First-principles data

Al₃Ge (space group P6₃/mmc, #194) was studied in MACE-MPA-0 (machine-learned potential), where its lowest optical phonon at the zone centre (negative if imaginary) equals 55.79 cm⁻¹.